DFT results

Crystal  Space group  Functional  Valence-band separation E$_{v1}$ − E$_{v2}$ [eV]
Ba3Sb2P  P-62m  r2SCAN+rVV10  0.00
K$_{2}$Li$_{4}$SbAs  #25  r²SCAN  0.55
K$_{2}$CdPt$_{2}$O$_{6}$ (potassium cadmium platinum oxide)  #12  r²SCAN  0.25
RbTlSiS$_{3}$  #12  r2SCAN+rVV10  0.20
Cs$_{2}$AcBiSe$_{4}$ (cesium actinium bismuth selenide)  #10  r2SCAN+rVV10  0.28
K$_{2}$Zn(SeO$_{3}$)$_{2}$  #166  r²SCAN  0.06
GaPO$_{4}$  #82  r²SCAN  0.01
SrGa$_{4}$O$_{7}$ (strontium gallium oxide)  #15  r²SCAN  0.44
BaLaAuSe3  Cmcm  r2SCAN+rVV10  0.05
In$_{2}$GeSe$_{4}$  #12  r2SCAN+rVV10  0.86
C$_{14}$H$_{18}$BrNOS  #4  r2SCAN+rVV10  0.00
RbK2CdH5  I4/mcm, #140  r²SCAN  0.43
C$_{18}$H$_{6}$S$_{3}$  #4  r2SCAN+rVV10  0.03
AgHg$_{2}$AsO$_{4}$  #55  r²SCAN  0.40
K2Tl4O7  P-31m  r²SCAN  0.00
C$_{8}$H$_{9}$BO$_{5}$  #2  r2SCAN+rVV10  0.02
CsRbSiTeSe$_{2}$  #12  r2SCAN+rVV10  0.10
Ca$_{2}$GeSiN$_{4}$  #82  r²SCAN  0.00
Ba$_{5}$In$_{4}$Te$_{4}$Se$_{7}$  #44  r2SCAN+rVV10  0.08
Ba$_{2}$PdTiO$_{6}$ (barium palladium titanium oxide)  #225  r²SCAN  0.00
KBiMo$_{2}$O$_{8}$ (potassium bismuth molybdenum oxide)  #164  r²SCAN  0.56
TmMoO$_{4}$Cl  #12  r²SCAN  0.25
NaLi$_{2}$InBr$_{6}$ (sodium lithium indium bromide)  #146  r2SCAN+rVV10  0.00
YOBr  #129  r2SCAN+rVV10  0.06